FeCo9 (#187) by r²SCAN => length of lattice vector a 2.475 Å, lattice constant c 20.39 Å
Mn2FeCoN4 (I-4), Zn substituting for Mn (site 1 of 2), 1 in 8 by r²SCAN => length of lattice vector a 4.241 Å, lattice constant c 8.440 Å, average distance from the dopant site to its 4 nearest neighbors 1.962 Å, relative change in mean atomic volume 1.203 %
Th3Sb4 (#220), S replacing Sb (S_Sb), 1 in 16 by r²SCAN => length of lattice vector a 9.426 Å, average distance from the dopant site to its 9 nearest neighbors 3.370 Å, relative change in mean atomic volume -1.227 %
Nb2Ir9Rh (P4/mmm), Au substituting for Ir (site 2 of 4), 11.1% Au by r²SCAN => length of lattice vector a 3.890 Å, lattice constant c 11.77 Å, average distance from the dopant site to its 12 nearest neighbors 2.807 Å, relative change in mean atomic volume 1.667 %
HfIn2, (010) film, about 14 Å thick by GGA-PBEsol => length of lattice vector a 4.275 Å, b-axis lattice constant 4.431 Å, nearest-neighbor distance averaged over all atoms 2.998 Å, separation of the outermost nuclei along the surface normal 11.80 Å
Mg5PtZn4 (#123) by r²SCAN => length of lattice vector a 3.186 Å, lattice constant c 16.65 Å
Sr2SnI6 (#166), In replacing Sn (In_Sn), 1 in 4 by r2SCAN+D3(BJ) => length of lattice vector a 4.666 Å, lattice constant c 63.18 Å, average distance from the dopant site to its 6 nearest neighbors 3.170 Å, relative change in mean atomic volume -0.365 %
iron vanadate (#74) by GGA-PBEsol => length of lattice vector a 5.865 Å, b-axis lattice constant 6.163 Å, lattice constant c 6.625 Å
TaMoN (#129), Cd replacing Mo (Cd_Mo), 1 in 8 by r²SCAN => length of lattice vector a 3.068 Å, lattice constant c 7.960 Å, mean nearest-neighbor distance dNN of the dopant site 2.421 Å, relative change in mean atomic volume 1.241 %
SrPtH4 (#71) by r²SCAN => length of lattice vector a 4.240 Å, b-axis lattice constant 4.934 Å, lattice constant c 7.074 Å
AgSn2Sb (#166), Pb replacing Sn (Pb_Sn), 1 in 14 by r²SCAN => length of lattice vector a 4.259 Å, lattice constant c 20.13 Å, average distance from the dopant site to its 6 nearest neighbors 3.076 Å, relative change in mean atomic volume 0.662 %
ZrMoSe4, Bi replacing Se (Bi_Se) (next to 2 Mo and 1 Zr) in a sheet, 1 in 24 by r²SCAN => length of lattice vector a 3.518 Å, b-axis lattice constant 12.18 Å, separation of the outermost nuclei along the surface normal 3.802 Å, average distance from the dopant site to its 3 nearest neighbors 3.023 Å, ΔA_atom/A_atom 0.277 %